DFT results

HSE06 with spin-orbit coupling gives monoclinic ordered AgGaTe₀.₅Se₁.₅ [C2] an overall share of the valence edge's spins on one axis in HSE06 of 71 % and a valley splitting of the valence edge in HSE06 of 0.000 meV. HSE06 with spin-orbit coupling predicts that Ca2BeAsP [Cmc21] has an overall share of the valence edge's spins on one axis in HSE06 of 99 % and a valley splitting of the valence edge in HSE06 of 0.000 meV.